Rb₂UNpSe₆ (Fm3̄m, no. 225) by r²SCAN+rVV10 → calculated least direct gap 0.25 eV, calculated band gap with spin-orbit coupling 0.00 eV
PdVS₂ (R3̄m, no. 166) by r2SCAN → volume 16.4 Å³ per atom